Simulation summary

Calculations on NH4SiH2Cl (space group P-1) with r²SCAN+rVV10 yield a density of 1.42 g/cm³, an energy above competing phases of 39 meV/atom and a cohesive energy of 3.21 eV/atom.